LDA gives intermetallic Ta3W3Li4 (No. 38) a density of states within about 0.4 eV of the Fermi energy of 0.797 states/eV per atom. r2SCAN gives Ag2CdSiTe4 (I-42m) a V/N of 31.6 Å³ per atom. HSE06+D3(BJ) predicts that Al4SeS3H4 (P1) (remark: doubtful) has a m_e* of 0.78 m0. r2SCAN predicts that Ga4PAsSb2 (No. 25) (+0.75% uniaxial strain along [010]) has a V/N of 25.1 Å³ per atom. mBEEF predicts that Al3PAsSb (No. 20) has a hole eff. mass (directional harmonic avg.) of 0.348 m0. PET-OMAD-S (machine-learned potential) predicts that ZnAlSbS (No. 160) has an isotropic shear modulus μ (Hill approximation) of 27.22 GPa, an E_VRH of 70.11 GPa, an elastic tensor component C11 of 91.92 GPa, an elastic tensor component C12 of 35.41 GPa, an elastic tensor component C13 of 32.51 GPa and an elastic tensor component C33 of 112.0 GPa. HISS gives intermetallic ScIn3 (No. 225) a density of states within about 0.2 eV of the Fermi energy of 0.564 states/eV per atom and an avg. Fermi velocity v_F of 8.833 10⁵ m/s. r2SCAN+SOC predicts that Na2In3Br2Cl3 (No. 8) has a V/N of 29.7 Å³ per atom. GW (G0W0 from PBEsol) gives InAl3PAs3 (No. 25) (at 2 GPa) a theoretical band gap of 1.74 eV. PBEsol gives ZrNbN2 (P-6) an E_f of -1.47 eV/atom. sX-LDA predicts that BaCu2O2 (barium copper oxide) (No. 141) has a theoretical band gap of 2.98 eV. r2SCAN gives Mg2CdZnTe4 (P3m1) a m_e* of 0.15 m0. PET-OMat-S (machine-learned potential) predicts that LuSc3GaN5 (lutetium scandium gallium nitride) (No. 160) has an isotropic shear modulus μ (Hill approximation) of 102.3 GPa, an E_VRH of 259.7 GPa, an elastic tensor component C11 of 368.0 GPa, an elastic tensor component C12 of 118.4 GPa, an elastic tensor component C13 of 83.58 GPa and an elastic tensor component C33 of 383.3 GPa. HISS+SOC predicts that ordered NbS1.25Se0.75 (No. 8) (on the lattice of Mo4S5Se3) has a theoretical band gap of 0.00 eV. r2SCAN predicts that Ti2VCu (P42/mmc) has a V/N of 14.4 Å³ per atom. r2SCAN predicts that intermetallic CoPdAgIn (No. 47) has a V/N of 16.1 Å³ per atom.